We ran r²SCAN on r²SCAN+rVV10 geometries on a surface Ti atom (bonded to 5 O, and to Cl of the adsorbate; 0.8 Å below the adsorbate-free surface's top heavy atom; one of 2 alike) beside reacted SiCl4 (split into Cl3Si (on O and Ti) and Cl (on Ti)) on bare TiO$_2$ anatase (101) surface (coverage 0.86 × 10¹⁴ cm⁻²) (remark: other products may be lower) and found that its ground-state Bader charge of Ti is 2.27 e and its Bader charge on Ti in the core-hole state, including the charge of the hole is 2.07 e.
We ran r2SCAN on an extra Ti atom in organosilicate low-k glass (SiCOH) with one methyl group bonded to each Si (0 charge state, average over supercells) (remark: the glass is a bond-switching model; a saddle is unconfirmed; charge or spin leaves the guest in some cells) and found that its Bader net charge q$_B$ of Ti at the top of the migration barrier is 1.72 e, its saddle-point net spin moment for migration is 0.7 μB, its nearest-neighbor distance of Ti at the transition state of migration is 1.72 Å and its distortion energy of the amorphous matrix at the saddle point for migration is 11.30 eV.
We ran r2SCAN on Ti on Hf's site next to interstitial F in monoclinic HfO2 [P21/c] (charge -1, atom: Ti with 7 O at 1.86 to 2.49 Å, part of the defect) and found that its ground-state Bader charge of Ti is 2.30 e.
When a Ti atom (in Cl3Ti; bonded to 3 Cl, and to 3 O of the surface) of the adsorbed product of the step O-H* + TiCl4 → O-TiCl3* + HCl on hydroxylated MgO(111) (13.1 bridging OH/nm²) (coverage 1.09 × 10¹⁴ cm⁻²) is calculated with r²SCAN on r²SCAN+rVV10 geometries (remark: the product may have lower forms), the ground-state Bader charge of Ti is 2.16 e.
We ran r²SCAN on r²SCAN+rVV10 geometries on a surface Ti atom (bonded to 10 Si, and to C of the adsorbate; 2.1 Å below the adsorbate-free surface's top heavy atom) beside reacted CF (split into C (on Si and Ti) and F (on Ti)) on bare C54-phase TiSi$_2$(001) (coverage 0.64 × 10¹⁴ cm⁻²) (remark: the thin slab distorts; the surface is metastable, as it has a lower form; other products may be lower) and found that its ground-state Bader charge of Ti is 1.28 e and its Bader charge on Ti in the core-hole state, including the charge of the hole is 0.87 e.